First-principles data

At the r²SCAN+rVV10 level, monolayer tin diselenide/palladium(100) (remark: the sheet didn't stay whole) shows an unrelaxed work of adhesion of 4.40 J/m2, an interlayer distance of 1.60 Å, a work function Φ of the contact of 5.16 eV and a sheet-induced vacuum level shift of -0.0158 eV. At the r²SCAN+rVV10 level, monolayer BiOBr on Ru(11-20) shows an unrelaxed work of adhesion of 0.816 J/m2, an interlayer distance of 2.35 Å, a work function Φ of the contact of 4.43 eV and a sheet-induced vacuum level shift of -0.0784 eV. At the r²SCAN+rVV10 level, monolayer MoSi2N4/tungsten(100) shows an unrelaxed work of adhesion of 1.06 J/m2, an interlayer distance of 2.35 Å, a work function Φ of the contact of 4.19 eV and a sheet-induced vacuum level shift of -0.725 eV. At the r²SCAN+rVV10 level, monolayer MoSSe (Se side down)/molybdenum disilicide (110) shows an unrelaxed work of adhesion of 0.792 J/m2, an interlayer distance of 2.81 Å, a work function Φ of the contact of 4.15 eV and a sheet-induced vacuum level shift of 0.862 eV. According to r²SCAN+rVV10, monolayer TiS3 on Re(0001) (remark: the sheet didn't stay whole) has an unrelaxed work of adhesion of 3.95 J/m2, an interlayer distance of 2.12 Å, a work function Φ of the contact of 5.01 eV and a sheet-induced vacuum level shift of -0.140 eV. At the r²SCAN+rVV10 level, monolayer MoTe2 on Ni(110) shows an unrelaxed work of adhesion of 1.54 J/m2, an interlayer distance of 2.13 Å, a work function Φ of the contact of 4.39 eV and a sheet-induced vacuum level shift of -0.0507 eV. At the r²SCAN+rVV10 level, monolayer germanium selenide/rhenium(10-10) (remark: the sheet didn't stay whole) shows an unrelaxed work of adhesion of 3.98 J/m2, an interlayer distance of 1.83 Å, a work function Φ of the contact of 4.81 eV and a sheet-induced vacuum level shift of -0.519 eV. According to r²SCAN+rVV10, monolayer MoSSe (Se side down)/nickel disilicide (111) has an unrelaxed work of adhesion of 0.381 J/m2, an interlayer distance of 3.15 Å, a work function Φ of the contact of 4.56 eV and a sheet-induced vacuum level shift of 0.655 eV.